Q: What does HSE06 on r2SCAN geometries give for Cl on C's site at the C core of the basal 90° Shockley partial in SiC in P63mc (4H polytype, Burgers vector 1/3⟨1-100⟩, line along ⟨11-20⟩, glide plane (0001), core structure: glide set, with the double-period reconstruction, one defect per 12.3 Å of line) (remark: the same calculation in r2SCAN missed its lab check in Si)?
A: The E$_{b}$ to the dislocation (E$_{b}$ > 0 attractive), E$_{F}$ at midgap, q$_{core}$ = +1, q$_{bulk}$ = +3 is 2.64 eV, the defect–dislocation binding energy for q = +2, positive for attraction is 2.73 eV, the defect–dislocation binding energy for q = +1, positive for attraction is 3.57 eV, the defect–dislocation binding energy for q = 0, positive for attraction is 3.73 eV and the defect–dislocation binding energy for q = -1, positive for attraction is 4.12 eV.

Q: What does HSE06 on r2SCAN geometries give for Zr replacing Si at a full screw dislocation in elemental silicon in Fd$\bar{3}$m, #227 (Burgers vector 1/2⟨110⟩, line along ⟨110⟩, core structure: glide set, reconstructed with a double period, one defect per 15.4 Å of line) (remark: the same calculation in r2SCAN missed its lab check)?
A: The segregation energy to the dislocation with E$_{F}$ at VBM + 0.22 eV, sign chosen so that positive means attraction is 1.96 eV and the segregation energy to the dislocation with E$_{F}$ at VBM + 0.95 eV, sign chosen so that positive means attraction is 1.96 eV.